Computed values

At the HSE06 level, Mg2NiIrO6 in P21/c shows a maximum absolute local magnetic moment on Ni (atomic-sphere integration) of 1.59 Bohr magnetons, a maximum absolute local magnetic moment on Ir (atomic-sphere integration) of 1.16 Bohr magnetons and a maximum absolute local magnetic moment on O (atomic-sphere integration) of 0.19 Bohr magnetons. At the r2SCAN level, Ac₂AgSbO₆ in No. 12 shows an electron band mass of 0.37 m_e. According to r2SCAN, Ca₂Rh₅AgSi₂ in No. 127 has a real part of the relative permittivity at 633 nm of -5.0 and an imaginary part of the dielectric function at 633 nm of 22. At the r2SCAN level, Co₃Ni₂ in No. 123 shows a L* of 83, a CIE 1976 a* coordinate of 1, a CIELAB b* of 0.00 and a CIE 1976 a,b chroma of 1.